Computed values

Formula  Case  Functional  Remark  log10 of net reaction events per site per second at 150 °C, disregarding competing reactions  log10 of net reaction events per site per second at 250 °C, disregarding competing reactions  log10 of net reaction events per site per second at 350 °C, disregarding competing reactions  log10 of net reaction events per site per second at 450 °C, disregarding competing reactions
H-terminated Si(100)-(2×1), one H per surface dimer atom  reaction Si-H* + SnCl4 → Si-SnCl3* + HCl, 1.18 nm² slab cell, gas phase at 10 Pa  transition-state theory on HSE06-D3(BJ)//r2SCAN+rVV10  r2SCAN+rVV10 missed its lab check on sticking probabilities; an approximate top, which may be no true saddle  -7.4  -5.8  -4.8  -4.0